r2SCAN gives La2Fe2CoPtB4 (space group C222) a mean distance from Pt to its 4 nearest neighbours of 2.115 Å.